Within HSE06+D3(BJ), substitutional niobium on the antimony site (6-fold site) in YSb₄Te₇ (space group P3̄m1) (1/12 substitution) is found to have a density of states within about 0.4 eV of the Fermi energy of 0.458 states/eV per atom.
Within r²SCAN, a neutral zirconium vacancy defect (13-fold site) in Zr₃S (space group P1) (supercell of 32 atoms) is found to have a density of states within about 0.4 eV of the Fermi energy of 0.770 states/eV per atom.